[r²SCAN+rVV10] (0001) surface of β-Si₃N₄ bearing 6.0 chlorine atoms and 6.0 NH groups per square nanometer, tricarbonyl(trimethylenemethane)ruthenium adsorbed, 1.50 nm² cell: shortest distance from the molecule's H to the surface's Cl = 2.88 Å, net molecular charge in the adsorbed state (Bader partitioning) = -0.01 e